DFT results

Calculations on the open ledge with line direction [11-2] on the (111)-oriented surface of cobalt disilicide (fluorite-type, no reconstruction, one-trilayer-high step from the (375) vicinal surface, 9.4 Å wide terraces with full Si-Co-Si termination, edge termination ranked third in stability by PBEsol at the midpoint of the chemical potential range, minimum coordination number 4 (on Co), Si-deficient by 1 atom per period with respect to the crystal and its terraces) with r2SCAN+rVV10 on rescaled PBEsol geometries (remark: this method missed its lab check) yield an E_step per period (μ halfway between the pure-element limits) of 2235 meV, a step formation energy β per unit length (chemical potentials halfway between the elemental limits) of 343.8 meV/Å, a step energy per repeat unit under Co-rich conditions (Δμ_Co = 0 relative to elemental Co) of 1910 meV and a step energy per repeat unit under Si-rich conditions (Δμ_Si = 0 relative to elemental Si) of 2559 meV.
Calculations on the step along [-12-10] on the (10-10) surface of Ru (space group P63/mmc) (unreconstructed, terrace ending in a close pair of planes, one layer high, from the vicinal (30-31) surface with terraces 12.7 Å wide, second lowest-energy edge termination in PBEsol, whose least coordinated atom is Ru with 6 neighbours) with GGA-PBEsol (remark: the same calculation in r2SCAN+rVV10 missed its lab check) yield an E_step per period along the step of 769 meV and a step line energy of 286.3 meV/Å.
Calculations on the step edge parallel to [1-10] between (110) terraces of ruthenium aluminide (space group Pm-3m) ((3 3 -1) vicinal, 8.9 Å terraces, step height 1 layer, no reconstruction, 2nd-lowest-energy edge termination (PBEsol, midpoint μ), min. CN = 7 at Ru, Al deficit 0.5 atoms/period vs bulk + terraces) with RPBE on rescaled PBEsol geometries (remark: the same calculation in r2SCAN+rVV10 missed its lab check) yield an E_step per period (μ halfway between the pure-element limits) of 1405 meV, a step formation energy β per unit length (chemical potentials halfway between the elemental limits) of 329.0 meV/Å, a step energy per repeat unit under Ru-rich conditions (Δμ_Ru = 0 relative to elemental Ru) of 1091 meV and a step energy per repeat unit under Al-rich conditions (Δμ_Al = 0 relative to elemental Al) of 1720 meV.
Calculations on the step edge parallel to [1-10] between (110) terraces of nickel monoaluminide (space group Pm-3m) (unreconstructed single-layer step, vicinal (3 3 -1) surface, terrace width 8.6 Å, most stable edge termination in PBEsol at mid-range chemical potentials, lowest-coordinated atom 7-fold Al, excess of 0.5 Al atoms per period relative to bulk plus terraces) with LDA on rescaled PBEsol geometries (remark: the same calculation in r2SCAN+rVV10 missed its lab check) yield an E_step per period (μ halfway between the pure-element limits) of 456 meV, a step formation energy β per unit length (chemical potentials halfway between the elemental limits) of 113.7 meV/Å, a step energy per repeat unit under Ni-rich conditions (Δμ_Ni = 0 relative to elemental Ni) of 811 meV and a step energy per repeat unit under Al-rich conditions (Δμ_Al = 0 relative to elemental Al) of 101 meV.
Calculations on the step along [01-1] (that of faces tilted towards (111)) on the (211) surface of Mo (space group Im-3m) (unreconstructed, one layer high, from the vicinal (322) surface with terraces 9.0 Å wide) with GGA-PBEsol (remark: the same calculation in r2SCAN+rVV10 missed its lab check; depends on the convention for the terraces' area, here their perpendicular projection) yield an E_step per period along the step of 345 meV and a step line energy of 78.0 meV/Å.
Calculations on the close-packed step with a triangular microfacet (type B) between (111) terraces of silver (space group Fm-3m) (no reconstruction, monolayer-high, from the (775) vicinal surface with 15.7 Å wide terraces) with LDA on rescaled PBEsol geometries (remark: the same calculation in r2SCAN+rVV10 missed its lab check) yield an E_step per period along the step of 264 meV and a step line energy of 93.4 meV/Å.
With RPBE on rescaled PBEsol geometries, we obtain for the step along [011] on the (100) surface of Cu (space group Fm-3m) (unreconstructed, one layer high, from the vicinal (7 -1 1) surface with terraces 8.8 Å wide) (remark: the same calculation in r2SCAN+rVV10 missed its lab check) an E_step per period along the step of 126 meV and a step line energy of 48.3 meV/Å.
With GGA-PBEsol, we obtain for the open ledge with line direction [11-2] on the (111)-oriented surface of iridium (space group Fm-3m) (no reconstruction, monolayer-high, from the (465) vicinal surface with 13.6 Å wide terraces) (remark: the same calculation in r2SCAN+rVV10 missed its lab check) an E_step per period along the step of 1415 meV and a step line energy of 301.3 meV/Å.
Calculations on the close-packed steps (A and B in turn) on the (0001) surface of Co (space group P63/mmc) (unreconstructed, one layer high, from the vicinal (01-14) surface with terraces 4.2 Å wide, mean of two alternating steps) with RPBE on rescaled PBEsol geometries (remark: the same calculation in r2SCAN+rVV10 missed its lab check) yield an E_step per period along the step of 384 meV and a step line energy of 152.9 meV/Å.
With GGA-PBEsol, we obtain for the step edge parallel to [011] between (100) terraces of rhodium (space group Fm-3m) (no reconstruction, monolayer-high, from the (7 -1 1) vicinal surface with 9.3 Å wide terraces) (remark: the same calculation in r2SCAN+rVV10 missed its lab check) an E_step per period along the step of 224 meV and a step line energy of 83.8 meV/Å.
With r2SCAN+rVV10 on rescaled PBEsol geometries, we obtain for the close-packed step with a triangular microfacet (type B) between (111) terraces of nickel disilicide (fluorite structure, unreconstructed, terrace ending in a whole Si-Ni-Si layer, one layer high, from the vicinal (331) surface with terraces 7.7 Å wide, second lowest-energy edge termination in PBEsol at midway chemical potentials, whose least coordinated atom is Ni with 4 neighbours, with 1 fewer Si atom per period than the crystal and its terraces would have) (remark: this method missed its lab check) an E_step per period (μ halfway between the pure-element limits) of 743 meV, a step formation energy β per unit length (chemical potentials halfway between the elemental limits) of 195.4 meV/Å, a step energy per repeat unit under Ni-rich conditions (Δμ_Ni = 0 relative to elemental Ni) of 471 meV and a step energy per repeat unit under Si-rich conditions (Δμ_Si = 0 relative to elemental Si) of 1014 meV.
With LDA on rescaled PBEsol geometries, we obtain for the step along [010] on the (100) surface of Al (space group Fm-3m) (unreconstructed, one layer high, from the vicinal (701) surface with terraces 14.1 Å wide) (remark: the same calculation in r2SCAN+rVV10 missed its lab check; not converged with the slab's thickness or the k-mesh) an E_step per period along the step of 256 meV and a step line energy of 64.3 meV/Å.